SnAg2Sb (No. 160) was studied in r²SCAN, where its E_f equals 0.14 eV atom⁻¹.

AlPt5P (No. 123) was studied in r²SCAN, where its E_f equals -0.66 eV atom⁻¹.

ZnNb4C2P (No. 187) was studied in r2SCAN+SOC, where its E_f equals -0.70 eV atom⁻¹.

Within PET-MAD-S 1.6+D3(BJ) (machine-learned potential), AlGa3TeSe2S (Pm) is found to have an E_f of -0.67 eV atom⁻¹.

CaS2 (No. 71) was studied in HSE, where its E_f equals -1.38 eV atom⁻¹.

Zr2Ta3Sc (No. 189) was studied in MS-B86bl (remark: doubtful: it includes the strain energy of another functional's geometry), where its E_f equals 0.27 eV atom⁻¹.

Ca4SrO5 (No. 12) was studied in PBEsol+D3(BJ) (remark: doubtful: it includes the strain energy of another functional's geometry), where its E_f equals -3.15 eV atom⁻¹.

In experiments on Al4Cr (phase not stated), the formation enthalpy is -16.4 kcal/mol (298 K). Al4Cr (No. 229) was studied in SevenNet-0 (machine-learned potential), where its E_f equals -0.12 eV atom⁻¹.

Within TPSS, Sn2SrTe3 (No. 164) is found to have an E_f of -0.79 eV atom⁻¹.

Cu4Ti3Ge2 (No. 189) was studied in GGA-PBEsol, where its E_f equals -0.41 eV atom⁻¹.

Within rev-vdW-DF2, Mo2TiHfSi4 (No. 6) (remark: doubtful: it includes the strain energy of another functional's geometry) is found to have an E_f of -0.44 eV atom⁻¹.

Within PET-OMat-S (machine-learned potential), GaCu3 (No. 225) is found to have an E_f of -0.08 eV atom⁻¹.

Within MS2, AuBaSi2P3 (No. 11) (remark: doubtful: it includes the strain energy of another functional's geometry) is found to have an E_f of -0.48 eV atom⁻¹.

Au3Ti (No. 139) was studied in r2SCAN+SOC, where its E_f equals -0.34 eV atom⁻¹.

TiHfSi2O8 (No. 119) was studied in r²SCAN, where its E_f equals -3.24 eV atom⁻¹.

C2I4S2 (No. 14) was studied in r2SCAN+D3(BJ), where its E_f equals 0.28 eV atom⁻¹.

Within r²SCAN, Zr5C2N3 (P-6m2) is found to have an E_f of -1.07 eV atom⁻¹.

Within r²SCAN, Hg3BeSe2Te2 (R3m) is found to have an E_f of -0.21 eV atom⁻¹.

Hf2SbS (No. 160) was studied in optB86b-vdW, where its E_f equals -0.95 eV atom⁻¹.

Au3Y2Ca (No. 123) was studied in SCAN+rVV10, where its E_f equals -1.07 eV atom⁻¹.

Au2NiIr2 (No. 166) was studied in optB88-vdW (remark: doubtful: it includes the strain energy of another functional's geometry), where its E_f equals 0.20 eV atom⁻¹.

Within HSE, Sr3BaH4N4 (No. 44) is found to have an E_f of -0.67 eV atom⁻¹.

Within GGA-PBEsol, As2OSeS (P1) is found to have an E_f of -0.45 eV atom⁻¹.

PtCuCa2N (No. 123) was studied in r²SCAN, where its E_f equals -0.72 eV atom⁻¹.